DFT results

B2 AgMg [Pm-3m], +3% uniaxial strain along [110], other dimensions held
functional: EAM (force field)
energy relative to the unstrained cell: 6.393 meV/atom
uniaxial stress, positive in tension: 3.321 GPa